DFT results

Calculations on Pt6SnTa [P4/mmm] (in the TaPt6Ga lattice) with r2SCAN meta-GGA yield a bulk modulus of 303 GPa.
With vdW-DF-C09, we obtain for AsLiSr [P6_3/mmc] (remark: without LO-TO splitting) a top optical phonon of 420 cm-1.
With DFT (PBEsol), we obtain for Li2Lu2Pd2SiGe [R3m] an energy of formation of -0.7 eV/atom.
Calculations on CuHfO3 [R-3] with MACE-MPA-0 (machine-learned potential) yield a lowest optical phonon at the zone centre (negative if imaginary) of 93.07 cm⁻¹.
Calculations on Nb3CrN3 [Immm] with DFT (PBEsol) yield a net moment of 0.1 μB/atom.
With PET-OMat-S (machine-learned potential), we obtain for CoFeIP [Pmm2] (remark: doubtful: it includes the strain energy of another functional's geometry) an energy of formation of 0.0 eV/atom.
With MACE-MPA-0 (machine-learned potential), we obtain for AsBaSb [P2_1/m] a lowest optical phonon at the zone centre (negative if imaginary) of 47.71 cm⁻¹.
Calculations on Mg3P4Pd3 [P-43m] (in the Mg3Cu3P4 lattice) with DFT (PBEsol) (remark: doubtful) yield a density of states within about 0.2 eV of the Fermi level of 0.413 states/eV per atom.
With rSCAN, we obtain for CaMgPd2Si2 [P-3m1] a density of states within about 0.2 eV of the Fermi level of 0.392 states/eV per atom.
With r2SCAN meta-GGA, we obtain for BFeTa [Cmcm] (under 8 GPa pressure) a density of states within about 0.2 eV of the Fermi level of 0.294 states/eV per atom, a spin polarisation near the Fermi level of -7.72 % and a largest spin moment on one atom of 2.436 μB.
With r2SCAN meta-GGA, we obtain for AsW [Pnma] ((001) in-plane biaxial strain of +3%, no out-of-plane cell relaxation) a mean distance to the nearest neighbour of 2.572 Å, a shortest distance from W to its first shell of neighbours of 2.572 Å and a longest distance from W to its first shell of neighbours of 2.791 Å.
With optB86b-vdW, we obtain for PtIn4 [Im-3m] a volume of 26 Å³/atom.